First-principles data

Crystal  Symmetry  Case  Functional  Result
AlCd  R-3m  -  r2SCAN meta-GGA  electronic DOS in a window of about ±0.2 eV centered on the Fermi energy 0.343 states/eV per atom; average Fermi velocity 13.67 10⁵ m/s
Nb3O8W  Cmmm  (010)-plane biaxial strain: +1%  GGA-PBEsol  mean atomic volume 12 A^3/atom
WS3  P-421m  at 1.5 GPa  rev-vdW-DF2  mh* (harmonic average over directions) 0.770 m_e
Al4As5Ga  R3m  uniaxial strain ∥ [0001]: +2.4%, transverse dimensions constant  GFN1-xTB (tight binding)  E_strain 4.426 meV/atom; tension-positive uniaxial stress 2.614 GPa